Compound  Symmetry  Case  Functional  Remark  Result
monoclinic HfO2  P21/c  As on Hf's site, net spin 1 μB at charge -4 and 0 μB at charge -5  HSE06  it has rearranged away from the named sites; one charge is never the lowest (negative U); the host also self-traps holes; such energies were too low in their lab check  vertical photoluminescence energy for hole capture at charge -5 3.73 eV; vertical valence-band-to-defect transition energy, initial charge -4 5.46 eV
beta-Si3N4  P63/m  vanadium (V, which isn't a vacancy) on Si's site, net spin 0 μB at charge +1 and 1 μB at charge 0  HSE06  such energies were too low in their lab check  vertical emission energy for radiative capture of an electron by the defect in charge state +1 3.91 eV; vertical excitation energy from the defect level to the CBM, initial charge state 0 5.33 eV; vertical photoluminescence energy for hole capture at charge 0 0.44 eV; vertical valence-band-to-defect transition energy, initial charge +1 1.86 eV
3C-SiC  -  Ni_Si, net spin 2 μB at charge 0 and 3 μB at charge -1  HSE06  such energies were too low in their lab check  vertical emission energy for radiative capture of an electron by the defect in charge state 0 1.02 eV; vertical excitation energy from the defect level to the CBM, initial charge state -1 1.56 eV; vertical photoluminescence energy for hole capture at charge -1 0.67 eV; vertical valence-band-to-defect transition energy, initial charge 0 1.20 eV
α-quartz SiO2  -  V_O, net spin 0 μB at charge +2 and 1 μB at charge +1  r2SCAN  one charge is never the lowest (negative U); such energies were too low in their lab check  vertical emission energy for radiative capture of an electron by the defect in charge state +2 1.53 eV; vertical excitation energy from the defect level to the CBM, initial charge state +1 6.45 eV; vertical photoluminescence energy for hole capture at charge +1 0.15 eV; vertical valence-band-to-defect transition energy, initial charge +2 5.08 eV
Si  -  Mn_Si, net spin 3 μB at charge 0 and 4 μB at charge -1  r2SCAN  may be a broken-symmetry spin state; such energies were too low in their lab check  vertical emission energy for radiative capture of an electron by the defect in charge state 0 0.18 eV; vertical excitation energy from the defect level to the CBM, initial charge state -1 0.32 eV; vertical photoluminescence energy for hole capture at charge -1 0.45 eV; vertical valence-band-to-defect transition energy, initial charge 0 0.59 eV
monoclinic ZrO2  No. 14  Re_Zr, net spin 0 μB at charge -3 and 1 μB at charge -4, in a metastable form at charge -3  HISS  one charge is never the lowest (negative U); a lower electronic state was found; the host also self-traps holes; such values missed their lab check  vertical photoluminescence energy for hole capture at charge -4 3.81 eV; vertical valence-band-to-defect transition energy, initial charge -3 5.89 eV
wurtzite GaN  P63mc  Be on Ga's site, net spin 1 μB at charge 0 and 0 μB at charge -1  HISS  this level is far from its measurements; such values missed their lab check  vertical emission energy for radiative capture of an electron by the defect in charge state 0 1.87 eV; vertical valence-band-to-defect transition energy, initial charge 0 2.19 eV